Q: What does HSE06-D3(BJ)//r2SCAN+rVV10 give for the reaction O-[C6H15Si]* + Hf(NMe2)4 → O-Hf(NMe2)3* + [C6H15Si]NMe2 (Hf(NMe2)4 = tetrakis(dimethylamido)hafnium) at a full inhibitor layer of butyl(dimethylamino)dimethylsilane (bound by SiMe2(nBu)(NMe2) + H* → SiC6H15* + C2H7N; 2.5 per nm²) on a-HfO2 with a surface OH coverage of 6.7 per nm² (cell footprint 1.19 nm²) (remark: not checked against measurements; from a constrained structure, not a true saddle; one patch of a glass that a learned potential made)?
A: The transition-state energy relative to the separated reactants is 3.54 eV and the activation barrier relative to the adsorbed state is 4.37 eV.

Task: estimate the rev-vdW-DF2//r2SCAN+rVV10 result for the reaction SiH(NMe2)3 → Si(NMe2)3* + H* (SiH(NMe2)3 = tris(dimethylamino)silane) at a full inhibitor layer of butanethiol (bound by BuSH → C4H9S* + ½ H2; 6.1 per nm²) on Cu (111), bare (cell footprint 1.48 nm²) (remark: not checked against measurements; a structure isn't fully relaxed; a surface atom is drawn up, over an unknown barrier; from a constrained structure, not a true saddle; its electronic state is in doubt).
Answer: transition-state energy relative to the separated reactants 3.40 eV, activation barrier relative to the adsorbed state 3.80 eV and inhibitor-induced shift in transition-state energy (inhibited minus uninhibited surface, each at its best site) 3.95 eV

Q: What does rev-vdW-DF2//r2SCAN+rVV10 give for the reaction Mn(iPr-amd)2 → Mn(iPr-amd)* + iPr-amd* (Mn(iPr-amd)2 = bis(N,N'-diisopropylacetamidinato)manganese) at a full inhibitor layer of aniline (bound by aniline → C6H6N* + ½ H2; 4.5 per nm²) on clean TiN(100) (cell footprint 1.78 nm²) (remark: not checked against measurements; a structure isn't fully relaxed; a surface atom is drawn up, over an unknown barrier; from a constrained structure, not a true saddle)?
A: The transition-state energy relative to the separated reactants is 7.02 eV, the activation barrier relative to the adsorbed state is 7.65 eV and the inhibitor-induced shift in transition-state energy (inhibited minus uninhibited surface, each at its best site) is 8.21 eV.

Q: What does rev-vdW-DF2//r2SCAN+rVV10 give for the reaction Hf(NMe2)4 → C8H23HfN4* + H* (by C-H scission; Hf(NMe2)4 = tetrakis(dimethylamido)hafnium) at a full inhibitor layer of benzoic acid (bound by PhCOOH → C7H5O2* + ½ H2; 2.0 per nm²), less one molecule per cell, on W (110), bare (cell footprint 1.48 nm²) (remark: not checked against measurements)?
A: The transition-state energy relative to the separated reactants is -1.38 eV, the activation barrier relative to the adsorbed state is 0.28 eV, the inhibitor-induced shift in transition-state energy (inhibited minus uninhibited surface, each at its best site) is 1.66 eV and the reaction energy before product desorption, relative to the separated reactants is -1.82 eV.

Task: estimate the optB88-vdW//r2SCAN+rVV10 result for the reaction Hf(NMe2)4 → C8H23HfN4* + H* (by C-H scission; Hf(NMe2)4 = tetrakis(dimethylamido)hafnium) at a full inhibitor layer of (diethylamino)trimethylsilane (bound by SiMe3(NEt2) → SiC7H18N* + ½ H2; 1.9 per nm²), less one molecule per cell, on Ru (0001), bare (cell footprint 1.57 nm²) (remark: not checked against measurements; an unconfirmed saddle).
Answer: transition-state energy relative to the separated reactants -2.59 eV, activation barrier relative to the adsorbed state 0.45 eV and inhibitor-induced shift in transition-state energy (inhibited minus uninhibited surface, each at its best site) 0.14 eV

Task: estimate the optB88-vdW//r2SCAN+rVV10 result for the reaction CCTBA → Co2(CO)5(C6H10)* + CO (CCTBA = dicobalt hexacarbonyl tert-butylacetylene) on a-SiO2 with a surface OH coverage of 4.1 per nm² (cell footprint 1.45 nm²) (remark: r2SCAN+rVV10 missed its lab check on barriers; an approximate top, which may be no true saddle; an unconfirmed saddle; one patch of a glass that a learned potential made; the saddle may be that of another motion; the slab has a lower form).
Answer: transition-state energy relative to the separated reactants 0.26 eV

Task: estimate the r2SCAN+rVV10 result for the reaction O-H* + Hf(NMe2)4 → O-Hf(NMe2)3* + HNMe2 (Hf(NMe2)4 = tetrakis(dimethylamido)hafnium) at a full inhibitor layer of aniline (bound by aniline + OH* → C6H6N* + H2O; 3.3 per nm²) on hydroxylated hexagonal La2O3(0001), with 10.0 OH per nm² (1.20 nm² cell) (remark: not checked against measurements; a higher saddle may lie on the way; an unconfirmed saddle; the slab has a lower form; the surface has many forms, and lower ones may exist).
Answer: transition-state energy relative to the separated reactants 1.37 eV, activation barrier relative to the adsorbed state 2.15 eV and inhibitor-induced shift in transition-state energy (inhibited minus uninhibited surface, each at its best site) 3.09 eV